First-principles data

formula, system, functional, remark, "O 1s binding energy shift without final-state effects, relative to the O average in the defect-free film [eV]", initial-state O 1s core-level binding energy shift relative to the same atom in the defect-free structure [eV]
glassy InGaZnO₄, "O atom (neighbours Ga at 1.84 Å (which has 4 O), Zn at 1.99 Å (4 O), In at 2.16 Å (5 O); 2.35 Å from the defect) at an O vacancy holding one H (charge +1; as H on metal; the missing O was bonded to 1 In, 1 Ga and 2 Zn; nearest metals Zn at 2.1 Å, Ga at 2.1 Å, In at 2.1 Å, Zn at 2.3 Å and Zn at 3.3 Å)", DFT (r2SCAN), "not checked against measurements; a learned potential made the glass; without the cell's charged background, about 0.2 eV higher per unit of positive charge; with the core hole its sign may differ", 0.20, 0.39